amorphous Ga-Zn-O with Ga:Zn = 1:5, Zn atom (bonded to 4 O; 2.60 Å from the defect) at interstitial H (charge +1; as a hydroxyl; nearest metals Zn at 2.4 Å, Ga at 2.5 Å, Zn at 2.6 Å, Zn at 2.6 Å and Zn at 2.8 Å) by DFT (r2SCAN) (remark: not checked against measurements; a learned potential made the glass; includes a lasting rearrangement of the glass; without the cell's charged background, about 0.2 eV higher per unit of positive charge; with the core hole its sign may differ) → initial-state Zn 1s binding-energy shift (relative to its element's mean in the defect-free film) -0.27 eV, initial-state Zn 1s binding-energy shift (relative to the same atom without the defect) -0.04 eV
amorphous In-Zn-O with In:Zn = 1:5, Zn atom (bonded to 5 O; to 4 O without the defect; 2.76 Å from the defect) at interstitial H (charge -1; as a hydroxyl; nearest metals Zn at 2.0 Å, Zn at 2.3 Å, Zn at 2.5 Å, Zn at 2.5 Å and Zn at 2.8 Å) by DFT (r2SCAN) (remark: not checked against measurements; a learned potential made the glass; it may ionize in a larger cell; metals trap two of the electrons, and in HSE06 such forms are almost never as stable as charge +1; without the cell's charged background, about 0.2 eV higher per unit of positive charge; with the core hole its sign may differ) → initial-state Zn 1s binding-energy shift (relative to its element's mean in the defect-free film) -0.08 eV, initial-state Zn 1s binding-energy shift (relative to the same atom without the defect) -0.04 eV